Formula & Symmetry & Method & Remark & Result \\
\hline
V$_5$Mo$_3$ & Pmm2 & PBEsol & without LO-TO splitting & highest zone-center phonon 314 cm-1 \\
W4CuAgAl6 & C2/m & PBEsol & - & lowest optical phonon at the zone centre (negative if imaginary) -30.32 cm⁻¹ \\